Simulation summary

clean NiAl(110) surface, ordered monolayer of the alkyne C6H10 (R-C≡CH → RCC* + ½ H2, R = butyl), 3.46 molecules per nm², 2 per cell by BEEF-vdW on rev-vdW-DF2 geometries (remark: this kind of calculation missed its lab check; such changes were mostly too negative) => work function shift relative to the uncoated surface -1.34 eV
bare CoSi2(111), ending in a Si-Co-Si trilayer, ordered monolayer of the phosphonic acid C4H11O3P (R-PO(OH)2 → RPO3H* + ½ H2, R = butyl), 4.1 molecules per nm², 2 per cell by optB88-vdW on rev-vdW-DF2 geometries (remark: this kind of calculation missed its lab check; such changes were mostly too negative; noisy by about 0.05 eV; a packing that reacted further is lower, so the layer may not last) => work function shift relative to the uncoated surface -1.84 eV
clean RuAl(110) surface, ordered monolayer of C6H6O (R-OH → RO* + ½ H2, R = phenyl), 3.19 molecules per nm², 2 per cell by r2SCAN+rVV10 on rev-vdW-DF2 geometries (remark: this kind of calculation missed its lab check; r2SCAN+rVV10's magnetism here may be an artefact; such changes were mostly too negative; a ring has leant over, and binds through its carbons) => work function shift relative to the uncoated surface -1.31 eV
clean AlN(10-10) surface, ordered monolayer of the amine C12H27N (R-NH2 → RNH2*, R = dodecyl), 3.24 molecules per nm², 1 per cell by optB88-vdW on rev-vdW-DF2 geometries (remark: this kind of calculation missed its lab check; such changes were mostly too negative; protons moved, so the layer isn't quite the equation's product) => WF shift vs. uncoated substrate (flat-band vacuum-level step) -0.37 eV